Simulation summary

With HSE, we obtain for an O atom (bonded to 3 Al at 1.79 to 1.82 Å; 5.3 Å into the amorphous Al2O3 from the interface) in a stack of amorphous Al2O3 on an amorphous In3GaZn2O8 substrate (remark: one small model of the interface) an oxygen partial atomic charge (IAO scheme, ground state) of -0.89 e. With r2SCAN+rVV10, we obtain for wurtzite AlN with Mg on 16.7% of the cation sites and Hf on 16.7% of the cation sites ((0001) film at +1% biaxial strain, one quasi-random Al32Mg8Hf8N48 cell) an average QTAIM atomic charge of Al of 2.49 e, an average QTAIM atomic charge of Mg of 1.70 e, an average QTAIM atomic charge of Hf of 2.33 e and an average QTAIM atomic charge of N of -2.33 e. With r2SCAN-D4//ωB97X-D3(BJ), we obtain for the gas-phase dissociative electron attachment e⁻ + InMePh → InPh⁻ + CH3 (remark: not checked against measurements) a thermochemical threshold at 0 K of 0.45 eV. Calculations on an O atom (neighbours In at 2.09 Å (which has 5 O), In at 2.12 Å (4 O), In at 2.23 Å (6 O), In at 2.47 Å (7 O); 2.52 Å from the defect) at an O vacancy (charge 0; the missing O was bonded to 3 In; nearest metals In at 1.8 Å, In at 1.9 Å, In at 2.5 Å, In at 3.2 Å and Zn at 3.5 Å) in amorphous 2:1:2 indium-gallium-zinc oxide with LAK with a full core hole on r2SCAN geometries (remark: such values missed their lab check; a learned potential made the glass) yield an O K-edge XAS onset shift vs. the same atom in the defect-free structure of -0.52 eV and an O K-edge NEXAFS centroid shift referenced to the same atom without the defect of -0.33 eV. Calculations on the reaction Cu(iPr-amd)* → Cu(CH3CH(CH2)NC(CH3)NCH(CH3)CH3)* + H* on Al-terminated θ-CuAl2(001) precovered with 15.9 Al per nm² (1.83 nm² cell, iPr-amd: N,N'-diisopropylacetamidinate) with rev-vdW-DF2 yield a C–H distance in the transition state, breaking bond of 1.64 angstrom, an abs(ν_imag) at the TS, rigid slab of 1279 cm⁻¹, a net adsorbate charge at the transition state from Bader analysis of -2.70 e and a zero-point vibrational energy correction to the forward reaction barrier of -0.21 eV. Calculations on vanadium on W's site in free-standing monolayer WSe2 (2H) under 2% biaxial compression with rev-vdW-DF2 yield a ground-state charge for electron chemical potential at midgap of -1 e. Calculations on the aqueous Si(NH2)(OH)2-OSiH3 + HF reaction (Si–O cleavage, silicon oxynitride cluster model) (microsolvated by 3 extra waters, 1 mol/L etchant, associative route) with DLPNO-CCSD(T)/CBS//B3LYP-D4 plus ωB97M-V/SMD solvation (remark: this method missed its lab check) yield a ΔG(INT3, adduct) vs. separated reactants at 25 °C of 23.3 kJ/mol, a relative Gibbs energy of TS4 (Si-O bond breaking, 25 °C, separated reactants set to zero) of 26.3 kJ/mol and a Gibbs energy ΔG of the post-reactive complex relative to the reactants at infinite separation (25 °C) of -29.0 kJ/mol. Calculations on the gas-phase abstraction WF6 + H → WF5 + HF with PBE0-D3(BJ)//ωB97X-D3(BJ) (remark: the same calculation in ωB97M-V missed its lab check on activation energies; strong spin-orbit coupling is left out) yield a H(TS) − H(separated reactants) at 298 K on the doublet (S = 1/2) surface of 52.0 kJ/mol.